DFT results

F incorporated on the O sublattice (F_{O}) (site 2 of 2) in diruthenium trioxide (C2/c) (16.7% F) was studied in PBE, where its cell parameter a equals 8.478 Å, its b-axis length equals 5.316 Å, its length of lattice vector c equals 5.665 Å, its average distance from the dopant site to its 4 nearest neighbors equals 2.228 Å and its relative change in mean atomic volume equals 4.227 %.
Within PBE+D3(BJ), the (100) surface of Bi2O2Se (I4/mmm) (5.8 Å film) (remark: doubtful: it includes the strain energy of another functional's geometry) is found to have a surface energy γ of 1.04 J m-2.
A neutral Ge monovacancy (V_{Ge}) in SnGe (P63mc) (36-atom cell, Ge-rich) was studied in MACE-MPA-0 (machine-learned potential), where its energy of formation equals 1.00 eV.
the SrMgSe2 (110) surface (P4/mmm) (14.8 Å film) was studied in r2SCAN, where its E_vac − E_CBM equals 3.06 eV.
Within PBE, the palladium diantimonide (001) surface (Pa-3) (13.1 Å film) is found to have a surface energy γ of 0.53 J m-2.
C substituting for N in willemite-II Si3N4 (I-43d) (1 in 16) was studied in PBE, where its cell parameter a equals 6.515 Å, its average distance from the dopant site to its 3 nearest neighbors equals 1.831 Å and its relative change in mean atomic volume equals 1.212 %.
hafnium zirconate (P21/c) was studied in CHGNet 0.3.0 (machine-learned potential), where its V/N equals 13.0 Å³ per atom.
the B3Al2As5 (100) surface (C2) (16.5 Å film) was studied in HSE06@PBE, where its ionization potential equals 4.92 eV.
Within PBE+D3(BJ), 1T-SnSe2 (P-3m1) is found to have an electron effective mass of 0.26 m₀. As measured, SnSe2 (P-3m1) has an electron mass of 0.4 m_e (single crystal, effective mass, n-type, uncertainty 0.2).
A neutral Be vacancy in wurtzite BeO (P63mc) (36-atom cell, Be-rich) was studied in SevenNet-0 (machine-learned potential), where its energy of formation equals 8.42 eV.
Within PBEsol, Sn substituting for In (4-fold site) in Ca2In2O5 (Ima2) (1 in 8) (remark: doubtful) is found to have a total spin magnetic moment of the cell of 0.259 μ_B and a max. atomic spin moment ms of 0.037 μ_B.
CSi3 (P3m1) was studied in PET-OMat-S (machine-learned potential), where its V/N equals 14.8 Å³ per atom.
Within MACE-MPA-0 (machine-learned potential), a neutral O monovacancy (V_{O}) (6-fold site) in Sr2ZrTiO6 (I4/m) (30-atom cell, from the pure elements) is found to have an energy of formation of 5.65 eV.
A neutral O monovacancy (V_{O}) (next to 2 Si and 1 Sn) in SnSi3O8 (C2/m) (48-atom cell) was studied in r2SCAN, where its average outward displacement of the defect's nearest neighbors equals -0.060 Å and its largest displacement of a host atom equals 0.434 Å.
A neutral Al-on-P antisite (Al_{P}) in Al2NP (R-3m) (28-atom cell) was studied in TPSS, where its density of states within about 0.4 eV of the Fermi energy equals 0.138 states/eV per atom.
the B1 lithium hydride (110) surface (5.7 Å film) was studied in HSE06, where its calculated smallest direct gap equals 4.418 eV.
CdB2H8 (P42nm) was studied in PBE0, where its calculated electronic band gap equals 5.71 eV.
A sheet of Zr2Ti2Te3Se5 was studied in PBEsol, where its heat of formation equals -1.02 eV atom⁻¹.
Within LDA, the (100) surface of ZrSiS (P4/nmm) (10.5 Å film) is found to have a surface energy γ of 1.91 J m-2.
Within r2SCAN, NbW3Se8 (Pm) (remark: doubtful: it includes the strain energy of another functional's geometry) is found to have a heat of formation of -0.59 eV atom⁻¹.
Within LDA, a neutral vanadium monovacancy (v_{V}) in TiVSi4 (P2/c) (24-atom cell, from the pure elements) is found to have an energy of formation of 3.31 eV.
Within EAM (force field), TaWMo (Cmmm) is found to have a V/N of 16.4 Å³ per atom.
Within PBEsol, the (100) surface of marcasite-type RuAs2 (Pnnm) (13.6 Å film) is found to have a work function of 4.79 eV.
F incorporated on the O sublattice (F_{O}) in Ba2LaTaO6 (R-3) (16.7% F) was studied in PBEsol, where its cell parameter a equals 6.180 Å, its length of lattice vector c equals 14.97 Å, its average distance from the dopant atom to the nearest neighboring atom equals 2.229 Å and its relative change in mean atomic volume equals 2.117 %.